DFT results

compound	symmetry	case	experiment	functional	remark	result
HfTiO4	Pnc2	+2.4% biaxial strain in the (001) plane	-	DFT-PBE	doubtful	mean electron effective mass 1.98 m_e
YTaO4	P-4m2	-	YTaO4 (phase not stated): density = 7.5 g/cm³ (Nb-activated phosphor)	DFT-PBEsol	-	lattice constant a 3.553 Å; lattice constant c 5.339 Å; density 8.225 g/cm³; mean distance to the nearest neighbour 2.094 Å; shortest distance from Ta to another atom 2.018 Å